amorphous SiO2 with 4.1 F/nm², ligand transfer F* + AlCl2(CH3) → Cl* + AlFCl(CH3), which hands Cl to a top Si atom (originally bonded to 3 O and 1 F), 1.45 nm² cell by r2SCAN+rVV10 (remark: one patch of a glass that a learned potential made; the surface is metastable, as it has a lower form) -> length of the new Cl-Si bond in the product 2.01 Å